* Hg2Mg3Se3Te2 [Cm]: PBEsol ΔE_f -0.7 eV atom⁻¹
* C13H10N4Se5 [C2]: HSE06+D3(BJ) (remark: doubtful: it includes the strain energy of another functional's geometry) ΔE_f 0.2 eV atom⁻¹
* In5CuSe6S2 [R3m]: PET-MAD-S 1.6 (machine-learned potential) ΔE_f -0.7 eV atom⁻¹
* Ag4AlGa3S8 [C2]: SevenNet-l3i5 (machine-learned potential) ΔE_f -0.6 eV atom⁻¹